Simulation summary

Crystal; Case; Method; Remark; Thermochemical threshold energy at 0 K [eV]
dissociative attachment process e + HfOBr → O + HfBr⁻ in the gas phase; -; B2GP-PLYP-D3(BJ)//ωB97X-D3(BJ); not checked against measurements; 7.15
gas-phase reaction e + OsH2 → OsH + H⁺ + 2e; -; CCSD(T)//ωB97X-D3(BJ); not checked against measurements; 16.37
gas-phase ion-pair formation e⁻ + GeCl3(dmae) → GeCl2(dmae)⁺ + Cl⁻ + e⁻; dmae: 2-dimethylaminoethoxo; r2SCAN-D4//ωB97X-D3(BJ); not checked against measurements; 5.89
gas-phase dissociative ionization e⁻ + Zr(NMe2)(OH) → Zr(OH)⁺ + NMe2 + 2 e⁻; -; ωB97M-V//ωB97X-D3(BJ); "not checked against measurements; a ground state's spin is unsure; spin-contaminated"; 9.88
gas-phase ion-pair formation e⁻ + Si(NHtBu)2 → Si(NHtBu)⁻ + NHtBu⁺ (rearranged) + e⁻; -; ωB97M-V//ωB97X-D3(BJ); "not checked against measurements; a ground state's spin is unsure"; 8.96
reaction SnH2F2(g) + e⁻ → SnH2F(g) + F⁻(g); -; r2SCAN-D4//ωB97X-D3(BJ); not checked against measurements; 1.70
gas-phase dissociative ionization e⁻ + GeCl3(OEt) → GeCl2(OEt)⁺ + Cl + 2 e⁻; -; PBE0-D3(BJ)//ωB97X-D3(BJ); not checked against measurements; 11.75
gas-phase dissociative electron attachment e⁻ + InMe2F → InMeF⁻ + CH3; -; ωB97M-V//ωB97X-D3(BJ); not checked against measurements; 0.79
gas-phase dissociative ionization e⁻ + n-C3F7 → CF3CF2CF + F⁺ + 2 e⁻; parent molecule: heptafluoropropyl radical; r2SCAN-D4//ωB97X-D3(BJ); not checked against measurements; 22.68
gas-phase electron-impact dissociative ionization ReO(NH2) + e⁻ → NH2⁺ + ReO + 2e⁻; -; CCSD(T)//ωB97X-D3(BJ); "not checked against measurements; some of this molecule's thresholds have a large triples correction; a ground state's spin is unsure; lacks the spin-orbit correction"; 15.24
gas-phase electron-impact dissociative ionization AlH(OH) + e⁻ → OH⁺ + AlH + 2e⁻; -; CCSD(T)//ωB97X-D3(BJ); not checked against measurements; 16.94
gas-phase dissociative ionization e⁻ + ZnMeBr → ZnMe + Br⁺ + 2 e⁻; -; CCSD(T)//ωB97X-D3(BJ); not checked against measurements; 15.86